Calculations on Ag15CuCd8Ge8Se32 in P1 with HSEsol yield a ρ of 5.78 g/cm3 and a decomposition energy (negative if stable) of 18 meV atom⁻¹. Calculations on sodium lanthanum zirconium oxide (NaLaZr7O16) in R3 with r²SCAN yield a ρ of 5.56 g/cm3, a decomposition energy (negative if stable) of 2 meV atom⁻¹ and an atomization energy per atom of 7.24 eV atom⁻¹. Calculations on Bi2OS2 in P4/nmm with r2SCAN+D4 yield a ρ of 7.60 g/cm3 and a decomposition energy (negative if stable) of -7 meV atom⁻¹. Calculations on Ba2LuZrHO5 in Pmma with r²SCAN yield a ρ of 6.82 g/cm3, a decomposition energy (negative if stable) of 23 meV atom⁻¹ and an atomization energy per atom of 6.19 eV atom⁻¹. Calculations on molybdenum(VI) oxide in P31c with r2SCAN+U yield a ρ of 4.79 g/cm3 and a decomposition energy (negative if stable) of 40 meV atom⁻¹. In the lab, MoO3 (Pnma) shows a density of 4.69 g/cm³ (298 K). Calculations on Ba2SnB6O12 in R-3 with r²SCAN yield a ρ of 3.91 g/cm3, a decomposition energy (negative if stable) of 59 meV atom⁻¹ and an atomization energy per atom of 6.39 eV atom⁻¹. Calculations on Sc4Zr3Pt8 in Pm-3m with r²SCAN yield a ρ of 11.81 g/cm3, a decomposition energy (negative if stable) of 193 meV atom⁻¹, an atomization energy per atom of 6.30 eV atom⁻¹ and an electronic DOS g(EF) of 0.63 per eV per atom. With optB88-vdW, we obtain for indium rhodium sulfide (InRhS3) in R3m a ρ of 4.89 g/cm3 and a decomposition energy (negative if stable) of 90 meV atom⁻¹.